bare Ta(110) surface, surface Ta atom (bonded to H and 10 Ta; level with the adsorbate-free surface's top heavy atom; one of 4 alike) beside reacted SiH4 (split into SiH (on Ta) and 3 × H (on Ta)), coverage 0.81 per nm²
functional: PBEsol ΔSCF on r2SCAN+rVV10 geometries
remark: its lab check passed, but had no case like this; other products may be lower
Ta 4f7/2 binding energy (referenced to the Fermi level, calibrated to one measured line): 21.86 eV
Ta 4f7/2 CLS relative to the substrate component: 0.30 eV